Calculations on Ni-site Cl at the (101) twin boundary in NiSi (MnP structure type) (1 solute atom per 1.01 nm²) with r²SCAN (remark: not checked against measurements; the solute relaxes over 1 Å off that site) yield a ΔE_seg for the lowest-energy segregation site, bulk NiSi substitutional reference (negative = attractive) of -2.90 eV.
With HSE, we obtain for the F dopant at the O site of amorphous In-Zn-O with cation ratio In:Zn = 1:3 (averaged over 3 sites with the defect anion coordinated by 1 In and 3 Zn, EF at the CBM, referenced to ½F2 and ½O2) (remark: a learned potential made the glass; not checked against measurements; some sites trap no further electrons) an energy of formation for charge state +1 of -0.85 eV.
Calculations on an unsaturated bond on a Si atom bonded to three C atoms, close to the interface of SiO2 on 4H-SiC(1-100) (0.2 Å into the 4H-SiC from interface 1, total charge 0, reaction: Si• + H2 → Si-H + H) with LC-ωPBE (remark: one path at one site in one model; a doubtful saddle; no saddle lies above both ends; the same calculation in HSE06 missed its lab check) yield a forward energy barrier of 0.89 eV.
With PBEsol on rescaled r²SCAN geometries, we obtain for a freestanding 1.14 nm thick membrane with (110) surface orientation, made of nickel disilicide (NiSi2) (Fm-3m) (6 monolayers) (remark: not checked against measurements) a per-atom excess energy E_exc vs. bulk (0 K) of 0.188 eV/atom and a (E − E_bulk)/A at 0 K (A the nominal surface area) of 1.32 J m⁻².